| Formula | Symmetry | Functional | Remark | ΔHf [eV atom⁻¹] |
|---|---|---|---|---|
| CsIrS2 | P63/mmc | SCAN | - | -0.8 |
| PbGe3 | I-42d | r²SCAN | - | 0.1 |
| Ba2LaAu | Pmmn | r²SCAN | - | -0.3 |
| rhombohedral K₄CdAsP | R3m | r²SCAN | - | -0.5 |
| SrPdCuZn | R3m | vdW-DF3-opt1 | - | -0.4 |
| MgLiP | P4/nmm | GGA-PBEsol | - | -0.7 |
| Pd5Si2 | C2/c | r²SCAN | - | -0.6 |
| C10H10AgN2S8 | P-1 | r²SCAN | doubtful: it includes the strain energy of another functional's geometry | 0.0 |